Calculated properties

According to r2SCAN+rVV10, a surface Zr atom (bonded to 6 O, and to Cl of the adsorbate; 1.6 Å below the adsorbate-free surface's top heavy atom) beside reacted SOCl2 (split into OS (on O and Zr), HCl (with H from the slab, on Zr) and Cl (on Zr)) on hydroxylated (1̄11) surface of monoclinic ZrO₂ with 4.5 bridging OH groups per nm² (adsorbate coverage of 0.75 per nm²) (remark: other products may be lower) has a smallest bonded Zr–O distance of 2.01 Å, a maximum Zr–O bond length of 2.27 Å and a length of the Zr-Cl bond to the adsorbed species of 2.95 Å.